First-principles data

According to r2SCAN, V_O in a-Ga-Zn-O (Ga:Zn = 1:5) (mean over O[1Ga+3Zn] environments) (remark: a learned potential made the glass; not checked against measurements) has an energy relative to the average O site, charge +2 of 0.12 eV. According to rev-vdW-DF2, an adlayer of N(CH$_{3}$)$_{2}$ on the Si termination of TaSi$_{2}$(10$\bar{1}$2) (simulation cell of 1.53 nm² in the surface plane) (remark: not checked against measurements; the surface itself rearranges; a forced packing, past saturation; may be far too high, as forms that rebuild the surface were set aside) has a mean formation energy per adsorbate at 7.9 per nm², referenced to CH$_{4}$(g), NH$_{3}$(g) and H$_{2}$(g) of 2.57 eV. At the r2SCAN+rVV10 level, Ca-doped tetragonal (P42/nmc) HfO$_{2}$ with Ca on 3.12% of cation sites and compensating vacancies on 1.56% of O sites (fully relaxed Hf$_{31}$CaO$_{63}$ supercell, one special quasi-random structure) shows an ECN(Ca) of 6.6, a d$_{mean}$(Ca), bond length of 2.326 Å, an ECN(Hf) of 6.6, a d$_{mean}$(Hf), bond length of 2.134 Å, an ECN(O) of 3.3 and a d$_{mean}$(O), bond length of 2.137 Å. At the HSE06 on r2SCAN geometries level, a primary N recoil in Si$_{3}$N$_{4}$ (β-Si$_{3}$N$_{4}$-type cell of 182 atoms at 0 K, single simulation with 17.2 eV transferred to an atom on a triad axis and bound to 3 Si atoms, momentum transfer ∥ [-0.01 0.26 -0.26 -1], 64° from the direction toward a bonded atom, along a line at a perpendicular distance of 1.5 Å from the N atom 2.4 Å in front) (remark: not checked against measurements) shows a trajectory's peak potential energy above that of the defect-free crystal of 14.22 eV. According to ωB97M-V/SMD//B3LYP-D4 with no outer waters, [Ru(C$_{2}$H$_{6}$NO)(H$_{2}$O)$_{4}$]2+ in water (octahedral, doublet, ligand bound by 1 alcohol O and 1 amine N; ligand, in any protonation state: ethanolamine) has an intrinsic atomic orbital partial charge on ruthenium of 1.27 e, an intrinsic atomic orbital charge on the ethanolamine ligand of -0.08 e, an average intrinsic atomic orbital (IAO) charge per coordinated water molecule of 0.20 e, a maximum hydrogen IAO charge of 0.449 e and a Ru atomic spin density of 0.83. At the r2SCAN level, an O atom (bonded to 2 In and 1 Ga; to 2 In, 1 Ga and 1 Zn without the defect; 3.33 Å from the defect) at an O vacancy (charge +2; the missing O was bonded to 2 In, 1 Ga and 1 Zn; nearest metals In at 2.3 Å, Zn at 2.5 Å, In at 3.0 Å, Ga at 3.3 Å and Ga at 3.4 Å) in a-InGaZnO$_{4}$ (cooling rate 270 K/ps) (remark: not checked against measurements; a learned potential made the glass; includes a lasting rearrangement of the glass; without the cell's charged background, about 0.2 eV higher per unit of positive charge; with the core hole its sign may differ) shows an initial-state ΔBE(O 1s) vs. the O mean in the defect-free film of 0.99 eV and an initial-state O 1s core-level binding energy shift relative to the same atom in the defect-free structure of 0.35 eV. According to r2SCAN+rVV10, one Ne atom in Si$_{27}$C$_{18}$O$_{45}$H$_{54}$ model of organosilicate glass (SiCOH) with a methyl-to-silicon ratio of 2:3 (diffusion bottleneck in a single cell, its center 1.88 Å from the closest atom of the guest-free glass, closest contact d(Ne–H) = 2.09 Å) (remark: the glass is a bond-switching model) has a hopping distance for the barrier crossing of 5.8 Å, a maximum net host-atom displacement Δr$_{max}$ for the jump of 0.3 Å, a saddle-point energy of that single hop relative to its higher-energy endpoint (lower-precision settings) of 0.27 eV and an activation energy for that single hop out of the deeper well (coarser computational settings) of 0.31 eV. At the LDA level, rutile TiO2 with 1 Al for Ti and 1 Ta for Ti in 8 formula units (lowest arrangement found, (110) film clamped to the lattice of RuO2, space group Cm, the ideal rutile cell's axes a ≤ b) (remark: the same calculation in r2SCAN+rVV10 missed its lab check; for one orientation of the dopants; the cell is polar, so this may be a frozen ferroelectric's response; r2SCAN+rVV10 missed a lab check of how strain shifts anatase's soft mode; undoped rutile TiO2 comes out much too soft) shows a soft-mode wavenumber along a of 94 1/cm, a wavenumber of the soft transverse optical phonon polarised along b of 94 1/cm, a polar soft-mode frequency ω$_{SM}$ along c of 106 1/cm, a relative contribution of the soft mode to the lattice dielectric constant along a of 0.16, a fractional soft-mode contribution to ε$_{ion}$ along b of 0.16 and a soft-mode share of the c-axis lattice permittivity of 0.13. According to transition-state theory on HSE06-D3(BJ)//r2SCAN+rVV10, the reaction Si3H8(g) + H* → SiH3* + Si2H6(g) (exchange with a surface group; the molecule's Si atom gives one of its own H atoms to the leaving group, and takes the surface's) at a surface Si atom at a step's edge on hydrogen-covered silicon (001)-2×1 surface containing nonrebonded SB steps (4.73 nm² slab cell) (remark: not checked against measurements) has a base-10 logarithm of the per-site rate (s⁻¹, per free site) of barrier crossing from the gas at 1 Torr and 400 °C of -7.5, a base-10 logarithm of the per-site rate (s⁻¹, per free site) of barrier crossing from the gas at 1 Torr and 600 °C of -5.4, a base-10 logarithm of the per-site rate (s⁻¹, per free site) of barrier crossing from the gas at 1 Torr and 800 °C of -4.1, a base-10 logarithm of the per-site rate (s⁻¹, per free site) of barrier crossing from the gas at 1 Torr and 1000 °C of -3.2, a log10 k (s⁻¹) for barrier crossing from the adsorbed state, 400 °C of 0.5 and a log10 k (s⁻¹) for barrier crossing from the adsorbed state, 600 °C of 3.2. According to rev-vdW-DF2, the band of the in-plane vibration of H bonded to three Mo (the lower in wavenumber of 2 such; one mode per cell) at the reacting site before the step Br* + H* → HBr (earlier: HBr dissociates at a bond to H) on pristine Mo(110) (lateral cell size 1.1 nm²) (remark: not checked against measurements) has an integrated IR absorption intensity per cell, polarised along the surface normal of 0.0 km/mol. According to r2SCAN, the (Zn$_{\mathrm{Sn}}$ + H$_{\mathrm{i}}$) complex in cassiterite (SnO$_{2}$) (charge -1, atom: O with 1 H at 0.99 Å, 2 Sn at 2.10 to 2.14 Å and 1 Zn at 2.35 Å, 1.0 Å from the defect) has a net Bader charge on O in the ground state of -1.31 e and a change in O Bader charge relative to the perfect crystal of -0.02 e. According to scalar-relativistic LDA, a two-atom system of uncharged In and I in free space (lowest electronic state found, classical scattering, repulsive part of the potential, vs. center-of-mass energy) (remark: not checked against measurements) has a cross section for momentum transfer at an energy of 100 eV of 5.59 Å², a cross section for momentum transfer at an energy of 300 eV of 3.64 Å², a cross section for momentum transfer at an energy of 1000 eV of 2.08 Å² and a cross section for momentum transfer at an energy of 3000 eV of 1.12 Å². At the B2GP-PLYP-D3(BJ)//ωB97X-D3(BJ) level, the gas-phase dissociative ionization e⁻ + AlCpCl2 → AlCl2⁺ + Cp + 2 e⁻ (remark: not checked against measurements) shows a minimum energy thermochemically required for the reaction at 0 K of 11.22 eV. At the PBEsol ΔSCF on HSE06 geometries level, an O atom (bonded to 3 Al at 1.78 to 1.89 Å; 5.5 Å into the amorphous Al2O3 from the interface) in a stack of amorphous Al$_{2}$O$_{3}$ on an amorphous SiO$_{2}$ substrate (remark: atoms' shifts narrowly missed their lab check; one small model of the interface) shows an O 1s binding energy shift relative to the average inside the amorphous Al$_{2}$O$_{3}$ of 0.46 eV, an initial-state contribution to the O 1s core-level shift relative to the mean line inside the amorphous Al$_{2}$O$_{3}$ of 0.57 eV and a core-hole screening contribution to the O 1s shift with respect to the average line in the interior of the amorphous Al$_{2}$O$_{3}$ of -0.11 eV. According to r2SCAN-D4/SMD//B3LYP-D4 with no outer waters, [Zn(H$_{2}$O)$_{6}$]²⁺ + HO$_{2}$⁻ = [Zn(HO$_{2}$)(H$_{2}$O)$_{5}$]⁺ + H$_{2}$O (aqueous) (ligand, in any protonation state: peroxide) (remark: the same calculation in ωB97M-V/SMD missed its lab check; the method's mean absolute error on like measurements is 8.8 log units) has a log stability constant (log₁₀ K) at 25 °C of 10.8. According to r2SCAN, Ga-site-doped GaAs (F-43m) with 6.9×10²⁰ Sn atoms per cm³ (3.12% of that sublattice) (ordered array of charge-neutral dopants, undoped r2SCAN cell parameters, dopant point group -43m) (remark: not checked against measurements) has an avg. NN bond length at the Sn atom of 2.605 Å, a Sn offset from the regular lattice position of 0.00 Å and an average nearest-neighbor distance of the replaced atom in the undoped crystal of 2.454 Å. According to HSE06//r2SCAN+rVV10, a reconstruction of the fluorinated rutile TiO$_{2}$ (110) facet with terminally bound and bridging F atoms, after HF adsorption (0.9 molecules nm⁻²) (lateral cell area of 1.15 nm²) (remark: sensitive to the slab's thickness) has an E$_{v}$ of the slab's upper half relative to E$_{vac}$ of -9.93 eV and a local LUMO energy in the slab's upper half (vacuum level as zero) of -5.80 eV. At the rev-vdW-DF2 level, the loss of one H atom from adsorbed CH$_{2}$C to the Hf/N-terminated HfN(100) surface, leaving CHC* and H* (remark: this method missed its lab check; the program warned about an electronic state) shows a reaction barrier measured from the adsorbed reactant of 0.34 eV. At the scalar-relativistic MP2 level, an isolated pair of neutral H and Cu atoms (lowest electronic state found, relative to the separate atoms) (remark: not checked against measurements) shows an interatomic potential at 0.25 Å of 399.0 eV, an interatomic potential at 0.3 Å of 255.7 eV, an interatomic potential at 0.35 Å of 169.1 eV, an interatomic potential at 0.4 Å of 115.2 eV, an interatomic potential at 0.45 Å of 80.48 eV and an interatomic potential at 0.5 Å of 57.46 eV. According to r2SCAN-D4//ωB97X-D3(BJ), the gas-phase activation of NH$_{3}$ by Rh(acac) to give the oxidative addition product RhH(acac)(NH$_{2}$) (acac: acetylacetonate) (remark: the same calculation in ωB97M-V missed its lab check on transition metals' reaction enthalpies; a ground state's spin is unsure) has an enthalpy change of the reaction at 298 K of -126.1 kJ mol⁻¹. At the PBEsol level, Ti (P6$_{3}$/mmc) (under uniaxial tension along [10$\bar{1}$0], all other stress components relaxed) (remark: the same calculation in r2SCAN missed its lab check; in r2SCAN the structure is unstable, or nearly so, even before it's strained; sensitive to the electronic smearing; earlier instabilities weren't tested) shows an ideal tensile strength (first maximum of the true stress) of 11.9 GPa. At the r2SCAN level, Ru (P63/mmc) (in shear on (10-10) along [-12-10], other stresses relaxed) (remark: past the first instability in r2SCAN) shows a lowest phonon frequency on a small supercell's q-grid at shear strain γ = 14% (zone-center acoustic modes omitted, negative for an unstable mode) of -2.52 THz and a lowest phonon frequency on a small supercell's q-grid at shear strain γ = 17.5% (zone-center acoustic modes omitted, negative for an unstable mode) of -3.93 THz. According to HSE06, YRuB2 (Pnma) (r2SCAN structure, axes b < a < c) has a resistivity–mean free path product for transport along a, constant-λ approximation of 24.5 ×10⁻¹⁶ Ω m², a (ρ₀λ)_b, constant mean free path of 23.1 ×10⁻¹⁶ Ω m², a resistivity–mean free path product for transport along c, constant-λ approximation of 28.0 ×10⁻¹⁶ Ω m² and a resistivity × mean free path (constant MFP, based on direction-averaged conductivity) of 25.0 ×10⁻¹⁶ Ω m². At the RPBE//rev-vdW-DF2 level, the reaction Ta(NH2)Cp(CO)* → Ta(NH2)(Cp)* + CO* on N-terminated ε-TaN(10-11) (remark: this method puts whole depositions too far uphill) shows an energy of reaction with all species adsorbed separately of 1.04 eV.